MnCuAl (space group P4/nmm)
functional: SCAN
density of states within about 0.2 eV of the Fermi energy: 0.632 states/eV per atom

trigonal Ga$_2$Au$_2$ScY (space group P$\bar{3}$m1, #164), same cell size and shape as YScCu$_2$Ga$_2$
functional: r2SCAN+SOC
density of states within about 0.2 eV of the Fermi energy: 0.313 states/eV per atom

SnGe (space group Pmma)
functional: WC
density of states within about 0.2 eV of the Fermi energy: 0.106 states/eV per atom

orthorhombic V$_2$Ta$_2$CN$_3$ (space group Pmm2, #25)
functional: vdW-DF-cx
remark: doubtful: the average over energy may be far from the value at the Fermi level itself, and can even change the other way
density of states within about 0.2 eV of the Fermi energy: 0.463 states/eV per atom

orthorhombic NbTiSiGe (space group Pmm2, #25)
functional: DFT-HSE06
remark: doubtful
density of states within about 0.2 eV of the Fermi energy: 0.417 states/eV per atom
average electron speed at the Fermi level: 5.982 10⁵ m/s

cubic perovskite NbBaO$_3$ (space group Pm$\bar{3}$m, #221)
functional: DFT-r2SCAN
density of states within about 0.2 eV of the Fermi energy: 0.254 states/eV per atom
polarization-averaged intraband plasma energy: 4.671 eV
ρ$_{0λ}$ averaged over transport directions: 15.26 10⁻¹⁶ Ω m²

tetragonal AlAuNb (space group I4mm, #107)
functional: HISS
density of states within about 0.2 eV of the Fermi energy: 0.419 states/eV per atom
average electron speed at the Fermi level: 5.019 10⁵ m/s

monoclinic VCu$_2$TeS$_3$ (space group Cm, #8), +0.75% equibiaxial strain in (001)
functional: HISS+SOC
density of states within about 0.2 eV of the Fermi energy: 0.397 states/eV per atom

tetragonal Cu$_3$AuNi$_2$ (space group P4/mmm, #123)
functional: DFT-HSE06
density of states within about 0.2 eV of the Fermi energy: 0.243 states/eV per atom

Ta7Al (space group Cmmm)
functional: DFT-PBEsol
remark: doubtful: the average over energy may be far from the value at the Fermi level itself, and can even change the other way
density of states within about 0.2 eV of the Fermi energy: 1.098 states/eV per atom

hexagonal ordered Hf$_{0.5}$Ti$_{0.5}$B$_2$ (space group P6/mmm, #191)
functional: DFT-r2SCAN
density of states within about 0.2 eV of the Fermi energy: 0.120 states/eV per atom
G$_H$: 260.2 GPa
Hill Young's modulus E$_H$: 585.0 GPa
elastic constant C$_{11}$: 649.9 GPa
elastic constant C$_{12}$: 59.08 GPa
elastic constant C$_{13}$: 116.7 GPa

rhombohedral PtIr$_3$ (space group R$\bar{3}$m, #166)
functional: MVS
density of states within about 0.2 eV of the Fermi energy: 0.859 states/eV per atom
average electron speed at the Fermi level: 6.046 10⁵ m/s

hexagonal SnTi$_4$AgC$_2$ (space group P$\bar{6}$m2, #187), same cell size and shape as MgTi$_4$SnC$_2$
functional: DFT-r2SCAN
density of states within about 0.2 eV of the Fermi energy: 0.584 states/eV per atom

orthorhombic AlCuNi (space group Imma, #74)
functional: SOGGA
density of states within about 0.2 eV of the Fermi energy: 0.485 states/eV per atom

NbTa2C2 (space group R-3m)
functional: DFT-r2SCAN
density of states within about 0.2 eV of the Fermi energy: 0.300 states/eV per atom

trigonal ZnAu$_3$Sc$_2$ (space group P$\bar{3}$m1, #164)
functional: DFT-HSE06
density of states within about 0.2 eV of the Fermi energy: 0.465 states/eV per atom